We ran DFT-PBEsol on the (11-20) surface of Hf4AuGaN2 (P-6m2) (8.0 Å film) and found that its vacuum work function is 3.45 eV.

We ran DFT-r2SCAN on the (10-10) surface of Ti3Co2Cu3 (P-62m) (5.6 Å film) and found that its vacuum work function is 3.99 eV.

We ran HISS on the (100) face of orthorhombic Sc2Co2Si (Immm) (t_film = 7.5 Å) and found that its vacuum work function is 3.56 eV.

When the (010) face of orthorhombic FePd5 (Cmmm) (t_film = 22.9 Å) is calculated with DFT-PBEsol, the vacuum work function is 5.03 eV.

When the (100) surface of LaPdAgSn2 (P4/nmm) (6.8 Å film) is calculated with DFT-r2SCAN, the vacuum work function is 3.88 eV.

When a neutral Bi-on-Te antisite defect (site 3 of 5) in a sheet of BiSb3SeTe5 (20 atoms/cell) is calculated with DFT (LDA) (remark: doubtful), the vacuum work function is 5.11 eV.

When the (001) face of orthorhombic ZrNiGe (Pnma) (t_film = 10.9 Å) is calculated with DFT-PBEsol, the vacuum work function is 3.59 eV.

We ran rev-vdW-DF2 on the (10-10) face of trigonal Mg2HfPt3 (P-3m1) (t_film = 11.8 Å) and found that its vacuum work function is 4.01 eV.